We ran DFT (PBEsol) on tetragonal KScF4 (#119) and found that its hole effective mass (harmonic mean over directions) is 3.762 m0.
When a nanosheet of CoTiO2Br2 (+2% in-plane uniaxial strain perpendicular to the shortest lattice vector) is calculated with DFT (PBEsol), the in-plane strain perpendicular to the loading direction is -0.645 %.
We ran DFT (PBEsol) on orthorhombic Sn2CGe (#31) (pressure: 3 GPa) and found that its D(E) averaged from about 0.2 eV below to about 0.2 eV above E_F is 0.090 states/eV per atom.
We ran DFT (PBEsol) on monoclinic Ge3Si (#8) and found that its minimum distance from Ge to its nearest neighbors is 2.404 Å and its maximum first-shell bond length around germanium is 2.471 Å.